ωB97M-V/C-PCM//B3LYP-D4 predicts that the aqueous etch step in which HF breaks the Si-O bond of the Ti-silicate cluster Si(OH)₃-OTi(OH)₃ (explicit solvation by 3 further H2O, 1 mol dm⁻³ etchant, by an associative mechanism) (remark: this method missed its lab check; the change with temperature is unreliable; the metal has fewer neighbors than in many solids, so may react far more easily than its film; the metal may hold too few waters; forms with a further bridge, which can be much lower, were left out) has a log₁₀(k_TST/s⁻¹) per bond (80 °C, [etchant] = 1 M) of 7.5.